## nitrogen incorporated in place of oxygen in an amorphous oxide of In, Ga and Zn in the atomic ratio 1:2:1, parent site O, CN = 3: Ga (1.84 Å), Zn (1.92 Å), In (2.10 Å)
DD-PBE0 results
remark: a learned potential made the glass; not checked against measurements, and a related check on crystals missed; a single hole may be bound too weakly; one site in one model; includes a lasting rearrangement of the glass
effective electron–electron correlation energy U: 1.16 eV

## a-InGaZnO4 obtained at a quenching rate of 3 K ps⁻¹, O atom (bonded to 1 In and 2 Ga; 2.52 Å from the defect) at interstitial H (charge -1; as H on metal; nearest metals Zn at 1.8 Å, In at 2.0 Å, In at 2.4 Å, Ga at 2.7 Å and Ga at 2.7 Å)
r2SCAN meta-GGA results
remark: such values missed their lab check; a learned potential made the glass; usually not the lowest form at this charge
C_Q(¹⁷O): 3.71 MHz
EFG tensor asymmetry: 0.39

## amorphous indium-zinc oxide (1:3 In:Zn), O atom (neighbours Zn at 1.99 Å (which has 4 O), Zn at 1.99 Å (4 O), Zn at 2.08 Å (4 O), In at 2.08 Å (4 O); 2.57 Å from the defect) at interstitial H (charge -1; as H on metal; nearest metals Zn at 1.7 Å, Zn at 1.7 Å, Zn at 2.6 Å, In at 3.0 Å and Zn at 3.1 Å)
r2SCAN meta-GGA results
remark: not checked against measurements; a learned potential made the glass; usually not the lowest form at this charge; includes a lasting rearrangement of the glass; without the cell's charged background, about 0.2 eV higher per unit of positive charge; with the core hole its sign may differ
ΔE_B(O 1s, initial state) with respect to the pristine-film O average: 0.18 eV
defect-induced initial-state shift in the O 1s binding energy of the same atom: 0.42 eV

## hexagonal wurtzite GaN having Zn on 18.8% of its cation sites and compensating vacancies on 6.25% of its N sites, unstressed, one Ga39Zn9N45 SQS, uniform polarity inversion across the flat-layer hexagonal state
DFT (PBEsol) results
remark: not checked against measurements
switching barrier E_b: 338.2 meV per formula unit
energy offset of the reversed-polarization state from the starting state, without dopant migration: 13.9 meV per formula unit

## hydroxylated m-HfO2(-111) with 2.3 terminal and 2.3 bridging OH groups per nm², band of the bend of OH bonded to two Hf (the lower in wavenumber of 2 such; one mode per cell) at the reacting site before the step OH* + aniline → NHPh* + H2O, A_cell = 1.3 nm²
rev-vdW-DF2 results
remark: not checked against measurements
absolute IR intensity A per cell (E-field perpendicular to the surface): 29 km/mol

## bare Ru(0001) slab, Cl atom (bonded to 3 Ru of the surface) of the adsorbed product of the step BCl3 → BCl2* + Cl*, adsorbed at an areal density of 0.99/nm²
r2SCAN ΔSCF on r2SCAN+rVV10 geometries results
remark: not checked against measurements; the product may have lower forms
Cl 2p3/2 binding energy shift relative to Cl bonded to B in gas-phase BCl3 (work function of the adsorbate-free surface added): -2.84 eV
initial-state contribution to the Cl 2p3/2 core-level shift relative to Cl bonded to B in gas-phase BCl3, with the work function of the adsorbate-free surface added: 0.77 eV
Cl 2p3/2 BE shift due to final-state effects, referenced to Cl bound to B in BCl3 vapor (WF of the adsorbate-free surface added to the BE): -3.61 eV

## pyridine adsorbed on bare TiN(111), ending in Ti, non-dissociative adsorption, θ = 1.08 nm⁻²
r2SCAN+rVV10 results
remark: may include a change of the slab's magnetic state; the slab's magnetism is unchecked; the slab's magnetism is probably much exaggerated
shortest bond length between an C atom of the adsorbate and an Ti atom of the surface: 2.30 Å
shortest bond length between an N atom of the adsorbate and an Ti atom of the surface: 2.10 Å
largest change in carbon-carbon bond length on adsorption: 0.150 Å
largest change in C-N bond length on adsorption: 0.143 Å

## 3-layer stack of α-In2Se3 (fourfold side down) in AbBcA BcCaB CaAbC stacking, sites labeled bottom to top, uppercase for anions and lowercase for cations
rev-vdW-DF2 results
remark: not checked against measurements; rough, as the gap is nearly or fully closed
V_2 − V_1 (mean electrostatic potential at each layer's atoms, layers numbered from the bottom): -647.9 mV
V_3 − V_2 (mean electrostatic potential at each layer's atoms, layers numbered from the bottom): -612.0 mV